## β-Si3N4(0001) with 6.0 NH2 and 6.0 NH per nm², band of the Si-N stretch of NH2 bonded to Ru and Si (one mode per cell) at the reacting site after the step Ru(chd)(CO)3 → Ru(chd)(CO)2* + CO (chd = 1,3-cyclohexadiene), 1.5 nm² cell
rev-vdW-DF2 results
remark: the product may have lower forms
mean bond length ⟨r⟩ of the stretching bonds: 1.792 Å

## α-cristobalite SiO2(101) surface with 4.9 single silanol groups per nm², band of the O-H stretch of hydrogen-bonded OH bonded to Si (one mode per cell) at the reacting site before the step O-Hf(OMe)3* + H2S → O-Hf(OMe)2(SH)* + MeOH (earlier: Hf(OMe)4 monomer binds at O-H and loses OMe as MeOH), slab model with a cell area of 1.6 nm²
PBEsol results
mean bond length ⟨r⟩ of the stretching bonds: 0.996 Å

## bare Mo(110), band of the symmetric C-H stretch of CH3 bonded to N (one mode per cell) at the reacting site after the step SiMe3(NMe2) → SiMe3* + NMe2*, 1.1 nm² cell
rev-vdW-DF2 results
remark: the product may have lower forms
mean bond length ⟨r⟩ of the stretching bonds: 1.112 Å

## clean (0001) surface of ruthenium, band of the Ru-C stretch of CH3 bonded to Al and Ru (mixed with the Al-C stretch of CH3 bonded to Al and Ru; one mode per cell) at the reacting site after the step AlMe3 → AlMe2* + Me*, slab model with a cell area of 1.0 nm²
r2SCAN+rVV10 results
remark: the product may have lower forms
mean bond length ⟨r⟩ of the stretching bonds: 2.284 Å
Cartesian IFC between the bonded atoms in the bond direction: 3.5 eV/Å²
fraction of the band's vibrational character from the assigned motion: 60 %

## clean Si(001)-2×1, band of the Ge-H stretch of GeH bonded to three Si (one mode per cell) at the reacting site after the step H2O(g) → OH* + H* (at neighbouring atoms of two dimers in one row (bare Ge and bare Ge)), 2.4 nm² cell
rev-vdW-DF2 results
remark: the product may have lower forms
mean bond length ⟨r⟩ of the stretching bonds: 1.547 Å

## hydroxyl-covered monoclinic ZrO2(001) with 7.5 bridged OH groups per nm², band of the O-H stretch of OH bonded to two Zr (one mode per cell) at the reacting site after the step O-H* + MoO2Cl2 → O-MoO2Cl* + HCl, slab model with a cell area of 1.1 nm²
rev-vdW-DF2 results
remark: the product may have lower forms
mean bond length ⟨r⟩ of the stretching bonds: 0.971 Å

## amorphous InGaZnO4 surface with 6.9 OH groups per nm², band of the O-H stretch of weakly hydrogen-bonded OH bonded to two Zn (one mode per cell) at the reacting site after the step O-H* + O-MoO2Cl* → (O)2MoO2* + HCl (earlier: MoO2Cl2 binds at O-H and loses Cl as HCl), slab model with a cell area of 1.2 nm²
rev-vdW-DF2 results
remark: one small patch, and a learned potential made the glass; the product may have lower forms
mean bond length ⟨r⟩ of the stretching bonds: 0.975 Å

## bare (-111) surface of monoclinic HfO2, band of the antisymmetric Hf-O stretch of O bonded to three Hf (mixed with the antisymmetric Hf-O stretch of O bonded to two Hf; skeletal bend at Hf bonded to seven O; one mode per cell) at the reacting site after the step HfCl3* → HfCl2* + Cl* (earlier: HfCl4 dissociates at its bond to Cl), slab model with a cell area of 1.3 nm²
rev-vdW-DF2 results
remark: the product may have lower forms
mean bond length ⟨r⟩ of the stretching bonds: 2.054 Å

## hydroxylated α-Al2O3(0001) surface with 15.3 bridging OH groups per nm², band of the O-H stretch of hydrogen-bonded OH bonded to two Al (2 modes per cell) at the reacting site before the step O-H* + (O)2HfCl2* → (O)3HfCl* + HCl (earlier: HfCl4 binds at O-H and loses Cl as HCl, then the grafted group loses Cl as HCl to another O-H), slab model with a cell area of 1.4 nm²
rev-vdW-DF2 results
mean bond length ⟨r⟩ of the stretching bonds: 0.983 Å

## bare GaN(10-10) surface with no adsorbates, band of the symmetric C-H stretch of CH3 bonded to N (8 modes per cell) at the reacting site after the step Hf(NMe2)4 → Hf(NMe2)3* + NMe2*, slab model with a cell area of 1.0 nm²
r2SCAN+rVV10 results
remark: the product may have lower forms
mean bond length ⟨r⟩ of the stretching bonds: 1.100 Å
Cartesian IFC between the bonded atoms in the bond direction: 27.9 eV/Å²

## clean (111) surface of rhodium, band of the C-O stretch of CO bonded to Ni (one mode per cell) at the reacting site after the step Ni(CO)4 → Ni(CO)3* + CO*, slab model with a cell area of 1.0 nm²
PBEsol results
remark: the product may have lower forms
mean bond length ⟨r⟩ of the stretching bonds: 1.146 Å

## AlN(10-10) with all Al on-top sites singly occupied by NH2 and all N on-top sites by H, band of the antisymmetric N-H stretch of NH2 bonded to Hf (2 modes per cell) at the reacting site after the step N-H* + N-Hf(NH2)3* → (N)2Hf(NH2)2* + NH3 (earlier: HfCl4 binds at N-H and loses Cl as HCl, then NH3 replaces the grafted group's Cl with NH2, releasing HCl (three times)), slab model with a cell area of 0.9 nm²
r2SCAN+rVV10 results
remark: the product may have lower forms
mean bond length ⟨r⟩ of the stretching bonds: 1.014 Å
Cartesian IFC between the bonded atoms in the bond direction: 41.2 eV/Å²

## H–Ge(111) (one Ge–H bond per surface Ge), band of the Ge-H stretch of GeH bonded to three Ge (the higher in wavenumber of 2 such; 2 modes per cell) at the reacting site after the step Ge-H* + SiMe3(NMe2) → Ge-SiMe3* + HNMe2, slab model with a cell area of 1.2 nm²
rev-vdW-DF2 results
remark: the product may have lower forms
mean bond length ⟨r⟩ of the stretching bonds: 1.557 Å